antiperovskite Ti3InC [Pm-3m], r2SCAN lattice parameters and atomic positions
functional: LAK + Boltzmann transport with a constant relaxation time
remark: the same calculation in r2SCAN missed its lab check on Hall coefficients for a constant mean free path
ordinary RH (295 K, B → 0): 2.05 ×10⁻¹⁰ m³/C

LaIn3 [Pm-3m], r2SCAN structure
functional: LAK + Boltzmann transport with a constant relaxation time
remark: the same calculation in r2SCAN missed its lab check on Hall coefficients for a constant mean free path; the mean Hall coefficient's sign depends on the scattering that is assumed
ordinary RH (295 K, B → 0): -3.50 ×10⁻¹⁰ m³/C

Al5W [P6322], r2SCAN lattice parameters and atomic positions
functional: PBEsol + Boltzmann transport with a constant relaxation time
remark: the same calculation in r2SCAN missed its lab check on Hall coefficients for a constant mean free path
ordinary low-field Hall coefficient RH for B ∥ a at 295 K (negative for electrons): -4.07 ×10⁻¹⁰ m³/C
low-field ordinary RH (295 K, H ∥ c): -1.38 ×10⁻¹⁰ m³/C
directionally averaged low-field Hall coefficient R0 at T = 295 K: -3.17 ×10⁻¹⁰ m³/C

YZnGe [P63/mmc], r2SCAN lattice parameters and atomic positions
functional: r²SCAN + Boltzmann transport with a constant mean free path
remark: this method missed its lab check; the mean Hall coefficient's sign depends on the scattering that is assumed; the bands' parts of the mean Hall coefficient nearly cancel, so unequal scattering could change even its sign
ordinary low-field Hall coefficient RH for B ∥ a at 295 K (negative for electrons): -6.75 ×10⁻¹⁰ m³/C
low-field ordinary RH (295 K, H ∥ c): -3.90 ×10⁻¹⁰ m³/C
directionally averaged low-field Hall coefficient R0 at T = 295 K: -5.80 ×10⁻¹⁰ m³/C

YNiGa [Pnma], structure optimized with r2SCAN, axes chosen so that c > a > b
functional: HSE06 + Boltzmann transport with a constant mean free path
remark: the same calculation in r2SCAN missed its lab check; a component's sign depends on the scattering that is assumed
ordinary low-field Hall coefficient RH for B ∥ a at 295 K (negative for electrons): -1.60 ×10⁻¹⁰ m³/C
normal Hall coefficient at 295 K (low field along b, negative for n-type conduction): -6.72 ×10⁻¹⁰ m³/C
low-field ordinary RH (295 K, H ∥ c): -0.468 ×10⁻¹⁰ m³/C
directionally averaged low-field Hall coefficient R0 at T = 295 K: -2.93 ×10⁻¹⁰ m³/C

HfPdGa [P-62c], r2SCAN structure
functional: LAK + Boltzmann transport with a constant mean free path
remark: the same calculation in r2SCAN missed its lab check; so anisotropic that a polycrystal's value can lie far from the mean
ordinary low-field Hall coefficient RH for B ∥ a at 295 K (negative for electrons): -1.51 ×10⁻¹⁰ m³/C
low-field ordinary RH (295 K, H ∥ c): -16.5 ×10⁻¹⁰ m³/C
directionally averaged low-field Hall coefficient R0 at T = 295 K: -6.50 ×10⁻¹⁰ m³/C

Hg [Im-3m], r2SCAN lattice parameters and atomic positions
functional: HSE06 + Boltzmann transport with a constant relaxation time
remark: the same calculation in r2SCAN missed its lab check on Hall coefficients for a constant mean free path; the lattice has imaginary phonons at 295 K in one or more functionals
ordinary RH (295 K, B → 0): -4.88 ×10⁻¹⁰ m³/C

Pd3Bi2S2 [I213], r2SCAN lattice parameters and atomic positions
functional: PBEsol + Boltzmann transport with a constant relaxation time
remark: the same calculation in r2SCAN missed its lab check on Hall coefficients for a constant mean free path
ordinary RH (295 K, B → 0): 10.3 ×10⁻¹⁰ m³/C

LaZnGa [P63/mmc], r2SCAN structure
functional: PBEsol + Boltzmann transport with a constant relaxation time
remark: the same calculation in r2SCAN missed its lab check on Hall coefficients for a constant mean free path; the mean Hall coefficient's sign depends on the scattering that is assumed
ordinary low-field Hall coefficient RH for B ∥ a at 295 K (negative for electrons): 4.31 ×10⁻¹⁰ m³/C
low-field ordinary RH (295 K, H ∥ c): 10.5 ×10⁻¹⁰ m³/C
directionally averaged low-field Hall coefficient R0 at T = 295 K: 6.38 ×10⁻¹⁰ m³/C

Pd2In3 [P-3m1], r2SCAN structure
functional: PBEsol + Boltzmann transport with a constant mean free path
remark: the same calculation in r2SCAN missed its lab check
ordinary low-field Hall coefficient RH for B ∥ a at 295 K (negative for electrons): 2.29 ×10⁻¹⁰ m³/C
low-field ordinary RH (295 K, H ∥ c): 2.66 ×10⁻¹⁰ m³/C
directionally averaged low-field Hall coefficient R0 at T = 295 K: 2.42 ×10⁻¹⁰ m³/C

RuSb [Pnma], structure optimized with r2SCAN, axes chosen so that c > a > b
functional: HSE06 + Boltzmann transport with a constant mean free path
remark: the same calculation in r2SCAN missed its lab check; a component's sign depends on the scattering that is assumed
ordinary low-field Hall coefficient RH for B ∥ a at 295 K (negative for electrons): 2.09 ×10⁻¹⁰ m³/C
normal Hall coefficient at 295 K (low field along b, negative for n-type conduction): 1.69 ×10⁻¹⁰ m³/C
low-field ordinary RH (295 K, H ∥ c): 1.98 ×10⁻¹⁰ m³/C
directionally averaged low-field Hall coefficient R0 at T = 295 K: 1.92 ×10⁻¹⁰ m³/C

MgIn [P4/mmm], r2SCAN lattice parameters and atomic positions
functional: r²SCAN + Boltzmann transport with a constant relaxation time
remark: this method missed its lab check on Hall coefficients for a constant mean free path; the mean Hall coefficient's sign depends on the scattering that is assumed
ordinary low-field Hall coefficient RH for B ∥ a at 295 K (negative for electrons): -0.165 ×10⁻¹⁰ m³/C
low-field ordinary RH (295 K, H ∥ c): 0.015 ×10⁻¹⁰ m³/C
directionally averaged low-field Hall coefficient R0 at T = 295 K: -0.105 ×10⁻¹⁰ m³/C

SrZn5 [P6/mmm], r2SCAN lattice parameters and atomic positions
functional: r²SCAN + Boltzmann transport with a constant relaxation time
remark: this method missed its lab check on Hall coefficients for a constant mean free path
ordinary low-field Hall coefficient RH for B ∥ a at 295 K (negative for electrons): 0.302 ×10⁻¹⁰ m³/C
low-field ordinary RH (295 K, H ∥ c): 1.02 ×10⁻¹⁰ m³/C
directionally averaged low-field Hall coefficient R0 at T = 295 K: 0.541 ×10⁻¹⁰ m³/C

Mo3Pd2N [P4132], r2SCAN lattice parameters and atomic positions
functional: r²SCAN + SOC + Boltzmann transport with a constant relaxation time
remark: the same calculation in r2SCAN missed its lab check on Hall coefficients for a constant mean free path; the mean Hall coefficient's sign depends on the scattering that is assumed
ordinary RH (295 K, B → 0): -2.33 ×10⁻¹⁰ m³/C

YRu2Ge2 [I4/mmm], r2SCAN lattice parameters and atomic positions
functional: r²SCAN + Boltzmann transport with a constant mean free path
remark: this method missed its lab check
ordinary low-field Hall coefficient RH for B ∥ a at 295 K (negative for electrons): 2.77 ×10⁻¹⁰ m³/C
low-field ordinary RH (295 K, H ∥ c): 0.382 ×10⁻¹⁰ m³/C
directionally averaged low-field Hall coefficient R0 at T = 295 K: 1.98 ×10⁻¹⁰ m³/C

BaPdAs2 [Cmcm], after r2SCAN structural relaxation, unit cell with c < a < b
functional: PBEsol + Boltzmann transport with a constant mean free path
remark: the same calculation in r2SCAN missed its lab check; may not be converged; so anisotropic that a polycrystal's value can lie far from the mean
ordinary low-field Hall coefficient RH for B ∥ a at 295 K (negative for electrons): -6.39 ×10⁻¹⁰ m³/C
normal Hall coefficient at 295 K (low field along b, negative for n-type conduction): 2.81 ×10⁻¹⁰ m³/C
low-field ordinary RH (295 K, H ∥ c): 15.6 ×10⁻¹⁰ m³/C
directionally averaged low-field Hall coefficient R0 at T = 295 K: 4.01 ×10⁻¹⁰ m³/C

La3Pt4 [R-3], r2SCAN lattice parameters and atomic positions
functional: PBEsol + Boltzmann transport with a constant relaxation time
remark: the same calculation in r2SCAN missed its lab check on Hall coefficients for a constant mean free path; the mean Hall coefficient's sign depends on the scattering that is assumed
ordinary low-field Hall coefficient RH for B ∥ a at 295 K (negative for electrons): 1.81 ×10⁻¹⁰ m³/C
low-field ordinary RH (295 K, H ∥ c): 10.7 ×10⁻¹⁰ m³/C
directionally averaged low-field Hall coefficient R0 at T = 295 K: 4.76 ×10⁻¹⁰ m³/C

LiCu2Si [Fm-3m], r2SCAN lattice parameters and atomic positions
functional: LAK + Boltzmann transport with a constant mean free path
remark: the same calculation in r2SCAN missed its lab check
ordinary RH (295 K, B → 0): 1.66 ×10⁻¹⁰ m³/C

SnNbS2 [P63/mmc], r2SCAN lattice parameters and atomic positions
functional: r²SCAN + SOC + Boltzmann transport with a constant relaxation time
remark: the same calculation in r2SCAN missed its lab check on Hall coefficients for a constant mean free path; the mean Hall coefficient's sign depends on the scattering that is assumed; so anisotropic that a polycrystal's value can lie far from the mean
ordinary low-field Hall coefficient RH for B ∥ a at 295 K (negative for electrons): 2.60 ×10⁻¹⁰ m³/C
low-field ordinary RH (295 K, H ∥ c): -0.322 ×10⁻¹⁰ m³/C
directionally averaged low-field Hall coefficient R0 at T = 295 K: 1.62 ×10⁻¹⁰ m³/C

InTaSe2 [P-6m2], r2SCAN lattice parameters and atomic positions
functional: HSE06 + Boltzmann transport with a constant relaxation time
remark: the same calculation in r2SCAN missed its lab check on Hall coefficients for a constant mean free path; the lattice has imaginary phonons at 295 K in one or more functionals; a component's sign depends on the scattering that is assumed
ordinary low-field Hall coefficient RH for B ∥ a at 295 K (negative for electrons): 3.63 ×10⁻¹⁰ m³/C
low-field ordinary RH (295 K, H ∥ c): -3.99 ×10⁻¹⁰ m³/C
directionally averaged low-field Hall coefficient R0 at T = 295 K: 1.09 ×10⁻¹⁰ m³/C

Ir2Al9 [P21/c], r²SCAN geometry, a < b < c setting
functional: PBEsol + Boltzmann transport with a constant mean free path
remark: the same calculation in r2SCAN missed its lab check; a component's sign depends on the scattering that is assumed
directionally averaged low-field Hall coefficient R0 at T = 295 K: 3.17 ×10⁻¹⁰ m³/C

CaCu2Sn2 [C2/m], structure optimized with r2SCAN, axes chosen so that a > c > b
functional: r²SCAN + SOC + Boltzmann transport with a constant mean free path
remark: the same calculation in r2SCAN missed its lab check
directionally averaged low-field Hall coefficient R0 at T = 295 K: 2.23 ×10⁻¹⁰ m³/C

L21 ScAg2In, r2SCAN lattice parameters and atomic positions
functional: r²SCAN + Boltzmann transport with a constant relaxation time
remark: this method missed its lab check on Hall coefficients for a constant mean free path; the mean Hall coefficient's sign depends on the scattering that is assumed
ordinary RH (295 K, B → 0): -0.332 ×10⁻¹⁰ m³/C

1T-Ta2CS2 [P-3m1], r2SCAN lattice parameters and atomic positions
functional: HSE06 + Boltzmann transport with a constant relaxation time
remark: the same calculation in r2SCAN missed its lab check on Hall coefficients for a constant mean free path; without dispersion, so weakly bound layers or chains may lie too far apart; the mean Hall coefficient's sign depends on the scattering that is assumed; so anisotropic that a polycrystal's value can lie far from the mean; numerically unsure, as it hardly conducts in one direction
ordinary low-field Hall coefficient RH for B ∥ a at 295 K (negative for electrons): 2.94 ×10⁻¹⁰ m³/C
low-field ordinary RH (295 K, H ∥ c): -1.20 ×10⁻¹⁰ m³/C
directionally averaged low-field Hall coefficient R0 at T = 295 K: 1.56 ×10⁻¹⁰ m³/C